Calculated properties

HSE06 ΔSCF on r2SCAN geometries gives an O atom (of a hydroxyl; neighbours Ga at 1.88 Å (which has 4 O), In at 2.11 Å (4 O); H at 1.005 Å; 1.0 Å from the defect) at interstitial H (charge +1; as a hydroxyl; nearest metals Ga at 2.4 Å, Ga at 2.5 Å, In at 2.6 Å, Ga at 2.7 Å and In at 3.0 Å) in amorphous mixed oxide of indium, gallium and zinc in the atomic proportions 1:2:1 (remark: a learned potential made the glass; without the cell's charged background, about 0.2 eV higher per unit of positive charge) a ΔEB(O 1s) with respect to the pristine-film O average of 1.57 eV.